{"compound": "PbSeO3", "space_group": "P21/m", "method": "r²SCAN", "calculated band-gap deformation potential dE_g/d ln V [eV]": -1.66, "calculated direct band gap deformation potential ∂E_g,dir/∂ln V [eV]": -1.66}
{"compound": "SbP2O6F", "space_group": "C2/c", "method": "r²SCAN", "calculated band-gap deformation potential dE_g/d ln V [eV]": -3.06, "calculated direct band gap deformation potential ∂E_g,dir/∂ln V [eV]": -3.03}